{"formula": "CuSiP2", "sg": "I-42d", "xc": "DFT (r2SCAN)", "colour CIELAB (L*)": 46, "colour CIELAB (a*)": 16, "colour CIELAB (b*)": -21, "colour CIELAB (C*)": 26}
{"formula": "C2CoLa", "sg": "P4_1", "xc": "DFT (r2SCAN)", "colour CIELAB (L*)": 73, "colour CIELAB (a*)": 3, "colour CIELAB (b*)": 3, "colour CIELAB (C*)": 4}
{"formula": "Au6Pd2Y", "sg": "C2/m", "xc": "DFT (r2SCAN)", "colour CIELAB (L*)": 78, "colour CIELAB (a*)": 2, "colour CIELAB (b*)": 4, "colour CIELAB (C*)": 5}
{"formula": "Nb2O3", "sg": "C2/c", "xc": "DFT (r2SCAN)", "colour CIELAB (L*)": 67, "colour CIELAB (a*)": 0.00, "colour CIELAB (b*)": -1, "colour CIELAB (C*)": 1}
{"formula": "CaNi2Ga2", "sg": "I4/mmm", "xc": "DFT (r2SCAN)", "colour CIELAB (L*)": 79, "colour CIELAB (a*)": 4, "colour CIELAB (b*)": 4, "colour CIELAB (C*)": 5}
{"formula": "Mg2Ni2Ge", "sg": "Immm", "xc": "DFT (r2SCAN)", "colour CIELAB (L*)": 77, "colour CIELAB (a*)": 1, "colour CIELAB (b*)": 5, "colour CIELAB (C*)": 5}
{"formula": "C4HfScTa2", "sg": "P2/m", "xc": "DFT (r2SCAN)", "colour CIELAB (L*)": 69, "colour CIELAB (a*)": -2, "colour CIELAB (b*)": -1, "colour CIELAB (C*)": 3}
{"formula": "InNa6Sn2", "sg": "R-3m", "xc": "DFT (r2SCAN)", "colour CIELAB (L*)": 74, "colour CIELAB (a*)": 2, "colour CIELAB (b*)": -11, "colour CIELAB (C*)": 11}
{"formula": "Y2Ga3", "sg": "Fdd2", "xc": "DFT (r2SCAN)", "colour CIELAB (L*)": 79, "colour CIELAB (a*)": -1, "colour CIELAB (b*)": 6, "colour CIELAB (C*)": 6}
{"formula": "In3Mg12Zn", "sg": "P4/mmm", "xc": "DFT (r2SCAN)", "colour CIELAB (L*)": 93, "colour CIELAB (a*)": 3, "colour CIELAB (b*)": -1, "colour CIELAB (C*)": 3}
{"formula": "MgIr2Zn3Si2", "sg": "P3m1", "xc": "DFT (r2SCAN)", "colour CIELAB (L*)": 72, "colour CIELAB (a*)": 0.00, "colour CIELAB (b*)": 2, "colour CIELAB (C*)": 2}
{"formula": "P2RhSrTi", "sg": "I-4m2", "xc": "DFT (r2SCAN)", "colour CIELAB (L*)": 70, "colour CIELAB (a*)": -5, "colour CIELAB (b*)": 1, "colour CIELAB (C*)": 5}
{"formula": "Al2Ca2Ga2Sr", "sg": "R-3m", "xc": "DFT (r2SCAN)", "colour CIELAB (L*)": 83, "colour CIELAB (a*)": -2, "colour CIELAB (b*)": 5, "colour CIELAB (C*)": 6}
{"formula": "Ir4Sc5Zr", "sg": "P4/mmm", "xc": "DFT (r2SCAN)", "colour CIELAB (L*)": 78, "colour CIELAB (a*)": 0.00, "colour CIELAB (b*)": 13, "colour CIELAB (C*)": 13}
{"formula": "PbTh2N2", "sg": "I4/mmm", "xc": "DFT (r2SCAN)", "colour CIELAB (L*)": 57, "colour CIELAB (a*)": -4, "colour CIELAB (b*)": -21, "colour CIELAB (C*)": 21}
{"formula": "Mg2PPd8", "sg": "P4/mmm", "xc": "DFT (r2SCAN)", "colour CIELAB (L*)": 82, "colour CIELAB (a*)": 1, "colour CIELAB (b*)": 4, "colour CIELAB (C*)": 4}
{"formula": "Cu3Se4", "sg": "C2/m", "xc": "DFT (r2SCAN)", "colour CIELAB (L*)": 76, "colour CIELAB (a*)": 3, "colour CIELAB (b*)": 19, "colour CIELAB (C*)": 19}
{"formula": "CoIrGe4", "sg": "P4/mmm", "xc": "DFT (r2SCAN)", "colour CIELAB (L*)": 77, "colour CIELAB (a*)": 1, "colour CIELAB (b*)": 2, "colour CIELAB (C*)": 2}
{"formula": "V12Ge3As", "sg": "Pmmm", "xc": "DFT (r2SCAN)", "colour CIELAB (L*)": 82, "colour CIELAB (a*)": 1, "colour CIELAB (b*)": 1, "colour CIELAB (C*)": 1}
{"formula": "AuCa2Ga4Pd3", "sg": "P-4m2", "xc": "DFT (r2SCAN)", "colour CIELAB (L*)": 89, "colour CIELAB (a*)": -1, "colour CIELAB (b*)": 8, "colour CIELAB (C*)": 8}
{"formula": "Gd2Co7", "sg": "R-3m", "xc": "DFT (r2SCAN)", "colour CIELAB (L*)": 81, "colour CIELAB (a*)": 0.00, "colour CIELAB (b*)": -1, "colour CIELAB (C*)": 1}
{"formula": "Nb3Se4", "sg": "P6_3/m", "xc": "DFT (r2SCAN)", "colour CIELAB (L*)": 72, "colour CIELAB (a*)": -7, "colour CIELAB (b*)": 8, "colour CIELAB (C*)": 10}
{"formula": "AgMg2Y2", "sg": "I4/mmm", "xc": "DFT (r2SCAN)", "colour CIELAB (L*)": 84, "colour CIELAB (a*)": -5, "colour CIELAB (b*)": 8, "colour CIELAB (C*)": 10}
{"formula": "La2NS", "sg": "R-3m", "xc": "DFT (r2SCAN)", "colour CIELAB (L*)": 35, "colour CIELAB (a*)": 4, "colour CIELAB (b*)": -27, "colour CIELAB (C*)": 27}